Computed values

InMe3 adsorbed on fluorinated monoclinic ZrO2(-111), with 18.0 F per nm², coverage 0.75 per nm², intact
functional: rev-vdW-DF2//r2SCAN+rVV10
remark: not checked against measurements; partly dissociated, with a bond stretched by over 18%; the surface is metastable, as it has a lower form; at best metastable, as a reacted form is lower in r2SCAN+rVV10; a bond of the surface opens
adsorption energy (negative if bound): -0.60 eV

breakdown of Ru(PF₂)₂(PF₃) already adsorbed on ruthenium (0001) into Ru(PF₂)₂* and PF₃*
functional: harmonic transition-state theory on rev-vdW-DF2
remark: this method missed its lab check on barriers; a ligand is bound by another atom than usual
log10 of the forward rate constant in s⁻¹ (200 °C): 8.2
log10 of the forward rate constant in s⁻¹ (300 °C): 9.0
log10 of the forward rate constant in s⁻¹ (400 °C): 9.6

MoO₂Cl₂ adsorbed at aminated monoclinic HfO₂(001) (bridging NH₂: 3.8 nm⁻², bridging OH: 3.8 nm⁻²), coverage 0.95 per nm², intact
functional: r2SCAN+rVV10
remark: the surface is metastable, as it has a lower form
deformation energy of the surface: 0.82 eV
deformation energy of the adsorbate: 1.95 eV
interaction energy of the deformed adsorbate and surface: -4.70 eV
nonlocal dispersion term of the adsorption energy: -0.53 eV
zero-point energy change on adsorption: 0.03 eV
highest harmonic wavenumber of the adsorbate: 997 cm-1

V_O near an interface of HfO₂/SiO₂/Si(001), 0.1 Å into the amorphous SiO2 from interface 1, the upper (001) face of Si against SiO2, at a site bonded to 2 Si
functional: DFT-HSE06
remark: one site in one model; one charge is only metastable; this method missed its lab check; includes rebonding
mass-weighted displacement ΔQ between the charge states (0/-2): 9.6 amu^½ Å

Li + In system (two neutral atoms in free space), lowest electronic state found, classical scattering by the repulsive part of the potential, by centre-of-mass energy
functional: scalar-relativistic PBE0
remark: not checked against measurements
momentum-transfer cross section (at 100 eV): 2.16 Å²
momentum-transfer cross section (at 300 eV): 1.12 Å²
momentum-transfer cross section (at 1000 eV): 0.472 Å²
momentum-transfer cross section (at 3000 eV): 0.189 Å²

Si(100)-(2×1) with every dimer capped by one OH and one H, the OH groups aligned on one side of the row, C atom (in C4F5; bonded to 2 F and C; 1.9 Å above the adsorbate-free surface's top heavy atom) of reacted hexafluorobutadiene (split into C4F5 (on Si) and F (on Si)), coverage 0.85 per nm²
functional: r2SCAN on r2SCAN+rVV10 geometries
remark: other products may be lower; less sure, as electrons probably drifted into a level that the hole pulls down
Bader charge of C (with the core hole, counting its charge): 0.24 e
adsorbate's gain of Bader electrons with the core hole (which overstates the charge transfer): 0.19

monoclinic Ga₂O₃, Ge_Ga-V_Ga associate, charge 0, spin 1, on the Ga site with 4 O at a mean 1.84 Å and the Ga site with 4 O at a mean 1.84 Å, about C2h symmetry, nucleus: Ga with 4 O at 1.83 to 1.86 Å, 4.28 Å from the atom with the most spin, mean of 2 alike
functional: r2SCAN on HSE06 geometries
quadrupole coupling eQVzz/h of ⁶⁹Ga: 15.0 MHz
net spin on the atom (in its Voronoi cell): 0.000 electrons

MoO₂Br(ad) → MoOBr(ad) + O(ad) on β-Mo₂N(001) (Mo/N-terminated)
functional: harmonic transition-state theory on optB88-vdW//rev-vdW-DF2
remark: the same calculation in rev-vdW-DF2 missed its lab check on barriers
log10 of the forward rate constant in s⁻¹ (200 °C): 2.6
log10 of the forward rate constant in s⁻¹ (300 °C): 4.5
log10 of the forward rate constant in s⁻¹ (400 °C): 5.8
log10 of the backward rate constant in s⁻¹ (300 °C, per site at unit coverages): 6.4